Calculated properties

atomic O adsorbed on α-cristobalite SiO2(101) with 4.9 Si-CH3 per nm², θ = 0.61 nm⁻² by r²SCAN+rVV10 (remark: at best metastable, as a reacted form is lower in r2SCAN+rVV10) => shortest nonbonded distance from adsorbate O to surface O 2.69 Å